First-principles data

## Zn vacancy with added H near the interface of amorphous Al2O3 on ZnO(11-20), 2.3 angstroms inside the ZnO from interface 1
HSE06 results
remark: one site in one model; one charge is only metastable; the defect moves or rebonds away from this site; this method missed its lab check
defect transition level (+3/+2) above E_V of ZnO: -0.03 eV